[r2SCAN meta-GGA] Fe₂LaKO₆ (P4/mmm), Co_Fe, 1 in 8: substitution energy = 1.35 eV